DFT results

1. amorphous InGaZnO4 of low density (5.53 g/cm³), O atom (neighbours Ga at 1.85 Å (which has 4 O), Ga at 1.87 Å (4 O), Zn at 1.96 Å (4 O)), defect-free, quenched sample 4: LAK ΔSCF on r2SCAN geometries (remark: not checked against measurements; a learned potential made the glass) O 1s BE shift vs. mean O BE of the defect-free film 0.65 eV